- AlGa₄Co₅ (space group No. 123): GGA-PBEsol frequency of the lowest Γ-point optical mode (negative values denote imaginary frequencies) 84.69 cm⁻¹